Q: What does GGA-PBEsol give for CoAgInBi (Pmn21) (-2.25% uniaxial strain along [100])?
A: The density of states N(E) averaged over approximately EF ± 0.2 eV is 0.598 states/eV per atom, the ΔE vs. the undeformed cell is 1.976 meV per atom and the uniaxial stress (tension positive) is -1.288 GPa.

Task: estimate the SevenNet-0 (machine-learned potential) result for Ru7Pt (P4/mmm).
Answer: volume per atom 14 Å³/atom

Q: What does HSE give for Ga3AsTe3 (R3m) (at 3 GPa)?
A: The density of states N(E) averaged over approximately EF ± 0.2 eV is 0.205 states/eV per atom.

Task: estimate the r²SCAN result for SrBiFeNbO6 (R3) (-0.75% biaxial strain in the (0001) plane).
Answer: volume per atom 13 Å³/atom